crystal  symmetry  system  method  remark  result
FeSi-type RhSn  -  (001) surface, thickness t = 7.7 Å  DFT (PBEsol)  -  density of states within about 0.2 eV of the Fermi level 0.612 states/eV per atom
Y2In intermetallic  P63/mmc, no. 194  (11-20) surface, thickness t = 5.3 Å  DFT (PBEsol)  -  density of states within about 0.2 eV of the Fermi level 1.640 states/eV per atom
alpha-Ta  -  (001) surface, thickness t = 6.6 Å  AM05  -  density of states within about 0.2 eV of the Fermi level 1.248 states/eV per atom
gamma-ZrH  P42/mmc  (101) surface, 10.9 Å film  DFT (PBE)  -  density of states within about 0.2 eV of the Fermi level 0.761 states/eV per atom
TaWSe4 (tantalum tungsten selenide)  Pmmn, no. 59  free-standing 2D crystal, 1-layer slab  PBE+D3(BJ)  -  density of states within about 0.2 eV of the Fermi level 0.565 states/eV per atom
ZrTa2C3 (zirconium tantalum carbide)  P-3m1, no. 164  -  DFT (PBEsol)  -  density of states within about 0.2 eV of the Fermi level 0.293 states/eV per atom
Ga3PAsSb  P3m1, no. 156  -  DFT (PBEsol)  -  density of states within about 0.2 eV of the Fermi level 0.031 states/eV per atom; shear modulus (Hill average) 38.77 GPa; Young's modulus (Hill average) 97.07 GPa; elastic constant C11 121.0 GPa; elastic constant C12 39.93 GPa; elastic constant C13 32.09 GPa
rock-salt ScBi  Fm-3m  (001) surface, 5.9 Å film  MS2  doubtful  density of states within about 0.2 eV of the Fermi level 0.155 states/eV per atom
CrGeTe2  Pnnm, no. 58  (100) surface, thickness t = 10.2 Å  DFT (PBE)  -  density of states within about 0.2 eV of the Fermi level 0.293 states/eV per atom; spin polarisation near the Fermi level 98.14 %; largest spin moment on one atom 3.477 μB
L10 CoNi  P4/mmm, no. 123  (110) surface, thickness t = 8.6 Å  DFT (PBEsol)  -  density of states within about 0.2 eV of the Fermi level 1.350 states/eV per atom; largest spin moment on one atom 1.898 μB
MoP (molybdenum phosphide)  P63/mmc, no. 194  (11-20) surface, thickness t = 6.4 Å  DFT (r2SCAN)  -  density of states within about 0.2 eV of the Fermi level 0.808 states/eV per atom
HfNi2Si2 (hafnium nickel silicide)  I4/mmm, no. 139  -  WC  -  density of states within about 0.2 eV of the Fermi level 0.524 states/eV per atom
tetragonal NiZn  -  -  DFT (PBE)  -  density of states within about 0.2 eV of the Fermi level 0.296 states/eV per atom
rock-salt YBi  Fm-3m  (001) surface, 12.7 Å film  WC  -  density of states within about 0.2 eV of the Fermi level 0.145 states/eV per atom
VNbO4 (vanadium niobium oxide)  I-4m2, no. 119  (100) surface, thickness t = 3.9 Å  DFT (PBEsol)  -  density of states within about 0.2 eV of the Fermi level 0.478 states/eV per atom; spin polarisation near the Fermi level 90.52 %; largest spin moment on one atom 1.675 μB
B2 MgSc  Pm-3m  -  DFT (r2SCAN)  -  density of states within about 0.2 eV of the Fermi level 1.069 states/eV per atom; mean Fermi velocity 3.614 10⁵ m/s
TiPdSi2 (titanium palladium silicide)  P21/m, no. 11  (010) surface, thickness t = 7.0 Å  vdW-DF-cx  -  density of states within about 0.2 eV of the Fermi level 0.575 states/eV per atom
alpha-Ta2C  P-3m1, no. 164  (10-10) surface, thickness t = 13.5 Å  DFT (PBE)  -  density of states within about 0.2 eV of the Fermi level 0.657 states/eV per atom
CsCl-type CoAl  -  (110) surface, thickness t = 3.9 Å  DFT (LDA)  -  density of states within about 0.2 eV of the Fermi level 1.438 states/eV per atom
In2NSb  R3m, no. 160  -  DFT (PBEsol)  -  density of states within about 0.2 eV of the Fermi level 0.362 states/eV per atom
Cu2Al3 intermetallic  Immm, no. 71  -  DFT (LDA)  -  density of states within about 0.2 eV of the Fermi level 0.344 states/eV per atom
RuNiSi (ruthenium nickel silicide)  P-62m, no. 189  (10-10) surface, thickness t = 17.3 Å  DFT (r2SCAN)  -  density of states within about 0.2 eV of the Fermi level 0.967 states/eV per atom
In3GaBi4  I-42m  (001) surface, 4.9 Å film  DFT (PBEsol)  doubtful  density of states within about 0.2 eV of the Fermi level 0.332 states/eV per atom
MoRe  R-3m  (10-10) surface, 4.0 Å film  DFT (PBEsol)  -  density of states within about 0.2 eV of the Fermi level 1.258 states/eV per atom
NaYBi  I4/mmm  (100) surface, 9.6 Å film  DFT (PBEsol)  -  density of states within about 0.2 eV of the Fermi level 0.824 states/eV per atom
TiSi (titanium silicide)  -  thin film exposing the (010) face, t ≈ 8 Å, outermost Ti atoms replaced with Ta  SCAN  -  density of states within about 0.2 eV of the Fermi level 0.620 states/eV per atom
In  -  thin film exposing the (10-11) face, t ≈ 12 Å, outermost In atoms replaced with Sb  BLYP  -  density of states within about 0.2 eV of the Fermi level 0.470 states/eV per atom
CrTiN2  P4/mmm  -  DFT (LDA)  -  density of states within about 0.2 eV of the Fermi level 0.490 states/eV per atom; mean Fermi velocity 4.270 10⁵ m/s; spin polarisation near the Fermi level 20.54 %; largest spin moment on one atom 2.111 μB
Ni2Ge  P63/mmc  (11-20) surface, 6.0 Å film  DFT (PBEsol)  -  density of states within about 0.2 eV of the Fermi level 0.710 states/eV per atom
HfTi2C3 (hafnium titanium carbide)  P-3m1, no. 164  -  DFT (r2SCAN)  -  density of states within about 0.2 eV of the Fermi level 0.128 states/eV per atom
Mo2C (molybdenum carbide)  Pbcn, no. 60  (010) surface, thickness t = 12.1 Å  DFT (PBE)  -  density of states within about 0.2 eV of the Fermi level 0.659 states/eV per atom
TiPtSi2 (titanium platinum silicide)  Pmn21, no. 31  (010) surface, thickness t = 11.2 Å  RPBE+SOC  -  density of states within about 0.2 eV of the Fermi level 0.727 states/eV per atom